Rh3B2 (space group Pmn21) (no spin) was studied in DFT (r2SCAN), where its density ρ equals 9.67 g/cm^3, its cohesive energy equals 5.98 eV/atom and its D(EF) equals 0.635 per eV per atom.
Pt2In2Te5 (space group I4/mmm) was studied in r2SCAN+rVV10, where its magnetization M equals 0.00 μB per atom.
ordered AuGa1.5Al0.5 (space group Pn-3m, No. 224) was studied in DFT (r2SCAN), where its mean atomic volume equals 18.5 A^3/atom.
Within DFT (r2SCAN), HgBaGe2O6 (space group P2_1, No. 4) is found to have a mean atomic volume of 17.3 A^3/atom.